formula	symmetry	system	theory	remark	top optical phonon [cm-1]
PbCrF6	R-3	on the lattice of CaCrF6	r²SCAN	doubtful: the cell isn't fully relaxed; without LO-TO splitting	588
ScV2N2	Immm	-	PBEsol	without LO-TO splitting	675
GeC2O4	C2/c	-	r2SCAN+rVV10	without LO-TO splitting	1693
Pb3S2Se	Immm	-	PBEsol	without LO-TO splitting	203
KPH2	Imm2	-	SOGGA	without LO-TO splitting	2257
Ga3AlSb4	Amm2	+2.4% uniaxial strain along [001]	PET-OMAD-S (machine-learned potential)	without LO-TO splitting	315
ScGaAlN3	P-3m1	-	PET-OMAD-S (machine-learned potential)	without LO-TO splitting	726
Mg3Zn3S2Se4	Cm	uniaxial strain ε = -1% along [010]	MACE-MPA-0 (machine-learned potential)	without LO-TO splitting	328
Ge4SF6	R3	pressure: 1.5 GPa	rVV10	without LO-TO splitting	428
Pt2MgGa	P4/mmm	-	PET-OMAD-S (machine-learned potential)	without LO-TO splitting	286
NaCl-type hafnium monocarbide	-	-	r²SCAN	without LO-TO splitting	421
Sc2RuIn	P4/mmm	pressure: 1.5 GPa	PBEsol	without LO-TO splitting	301